{"formula": "CrB-type WB", "case": "substitutional phosphorus impurity at the boron site (P(B)), dopant: P, 25%", "xc": "r2SCAN+SOC", "electronic density of states near the Fermi level (within about 0.4 eV) [states/eV per atom]": 0.400}
{"formula": "MnV2O4", "sg": "I41/amd, No. 141", "case": "substitutional chromium impurity at the manganese site (Cr(Mn)), 1 of 4 replaced", "xc": "WC", "remark": "not the ground state", "electronic density of states near the Fermi level (within about 0.4 eV) [states/eV per atom]": 0.638, "spin polarization near the Fermi level [%]": 82.96, "total spin magnetic moment of the cell [μ_B]": 34.52, "maximum local spin moment [μ_B]": 4.449}